| Formula | Space group | Case | Method | Theoretical band gap [eV] | measured |
|---|---|---|---|---|---|
| SnHfSe4 | Cmmm, no. 65 | - | PBE | 0.0 | - |
| ordered Sn0.125Si0.875 | Pm, no. 6 | under biaxial strain of +0.5% in the (001) plane | GFN1-xTB (tight binding) | 0.0 | - |
| dimagnesium silicate | Fd-3m, no. 227 | under uniaxial strain of +2% in the [001] direction | HSE06@PBE | 6.8 | unstrained Mg2SiO4 (forsterite, Pnma): band gap = 8.7 eV (300 K, normal-incidence specular reflectance) |
| NbMo3S4Se4 | P3m1 | - | PBE+D3(BJ) | 0.0 | - |